Calculated properties

| compound | symmetry | case | functional | E_strain [meV/atom] | shearing stress (τ) [GPa] |
|---|---|---|---|---|---|
| NaLaRuH6 | F-43m | +2.25% shear strain between [001] and [110] | r²SCAN | 0.583 | 0.769 |